Calculated properties

Formula; Space group; System; Theory; Remark; E_f [eV]
ordered Ga0.5Al0.5N; P4/mmm; neutral gallium vacancy (VGa), +0.8% biaxial (001) strain, 32-atom supercell, elemental reference states; r2SCAN+D3(BJ); doubtful: it includes the strain energy of another functional's geometry; 5.2
titanium silicide TiSi; Cmmm; neutral titanium vacancy (VTi), supercell size: 32 atoms, chemical potential limit: Si-rich; GGA-PBE; doubtful: it includes the strain energy of another functional's geometry; 0.4
LiLu4AlSe8; F-43m; neutral Se vacancy (next to 1 Al), 28-atom cell, from the pure elements; PBEsol+D3(BJ); doubtful: it includes the strain energy of another functional's geometry; 3.9
ZrTi2N3; P-3m1; neutral Zr vacancy, 24-atom cell, from the pure elements; LDA; doubtful: it includes the strain energy of another functional's geometry; 4.0
SnBi intermetallic; Imm2; neutral bismuth vacancy (VBi), Sn-rich chemical potentials, 32 atoms per supercell, biaxial ε_∥ = +2.4% in (100); GGA-PBEsol; -; 0.8
tungsten arsenide WAs2; C2/m; neutral tungsten vacancy (VW), supercell size: 36 atoms, chemical potential limit: As-rich; GGA-PBEsol; doubtful: it includes the strain energy of another functional's geometry; 0.7
ordered Si0.5Ge0.25Sn0.25; P-4m2; neutral silicon-on-tin antisite defect (SiSn), 32 atoms per supercell, pure elements as reference; GGA-PBEsol; -; -0.3
ZrTaCN; R3m; neutral nitrogen vacancy (VN), 28 atoms per supercell, pure elements as reference; GGA-PBE; -; 2.2
YPtBi intermetallic; R3m; neutral platinum-on-yttrium antisite defect (PtY), -1.5% biaxial (111) strain, 24-atom supercell, elemental reference states; GGA-PBEsol; -; 4.5
niobium sulfide NbS; P-3m1; neutral sulfur vacancy (VS), supercell size: 36 atoms, chemical potential limit: Nb-rich; r²SCAN; -; 0.8
scandium gallium nitride Sc5GaN6; P-3m1; neutral fluorine interstitial (F_i), 48 atoms per supercell, pure elements as reference; GGA-PBEsol; -; -1.0
niobium molybdenum sulfide NbMoS4; P-6m2; neutral niobium-on-molybdenum antisite defect (NbMo), 24 atoms per supercell, pure elements as reference; LDA; doubtful: it includes the strain energy of another functional's geometry; -0.4
indium aluminum oxide InAlO3; P63/mmc; neutral indium interstitial (In_i), 30 atoms per supercell, pure elements as reference; PET-OMat-S+D3(BJ) (machine-learned potential); -; 6.4
beta-TiCl3; -; neutral titanium vacancy (VTi), supercell size: 24 atoms, chemical potential limit: Ti-rich; PBE+D3(BJ); -; 2.5
MoRu2Co intermetallic; P4/mmm; neutral cobalt vacancy (VCo), 32 atoms per supercell, pure elements as reference; PET-OMat-S (machine-learned potential); -; 2.5
SnGeSi6; P-42m; neutral Ge vacancy, 32-atom cell, from the pure elements; LDA; doubtful: it includes the strain energy of another functional's geometry; 3.1
tantalum oxide Ta6O; C2/m; neutral nitrogen interstitial (N_i), supercell size: 28 atoms, chemical potential limit: Ta-rich; SevenNet-0 (machine-learned potential); -; -2.7
Li6O2ClBr; P4/mmm; neutral lithium vacancy (VLi) (10-fold site), 30 atoms per supercell, pure elements as reference; MACE-MPA-0 (machine-learned potential); -; 2.9
Mg14HfSn intermetallic; Amm2; neutral magnesium vacancy (VMg) (site 7 of 7), 32 atoms per supercell, pure elements as reference; LDA; doubtful: it includes the strain energy of another functional's geometry; 1.3
Al2Cu intermetallic; P-3m1; neutral hydrogen interstitial (H_i), biaxially strained by +2% in the (0001) plane ({111} in cubic notation), cell of 27 atoms, aluminum-rich conditions; GGA-PBE; doubtful: it includes the strain energy of another functional's geometry; 0.6
delta-HfN; -; neutral nitrogen interstitial (N_i), supercell size: 32 atoms, chemical potential limit: N-rich; GGA-PBE; -; 2.9
Pb3Sn2S3Se2; Cm; neutral tin-on-selenium antisite defect (SnSe) (site 1 of 2), 30 atoms per supercell, pure elements as reference; r²SCAN; doubtful: it includes the strain energy of another functional's geometry; 2.6
platinum palladium telluride PtPdTe4; P2/m; neutral platinum interstitial (Pt_i), 24 atoms per supercell, pure elements as reference; GGA-PBEsol; -; 0.3
ordered AlP0.5As0.5; P-4m2; neutral arsenic-on-aluminum antisite defect (AsAl), 32 atoms per supercell, pure elements as reference; r²SCAN; doubtful: it includes the strain energy of another functional's geometry; 2.8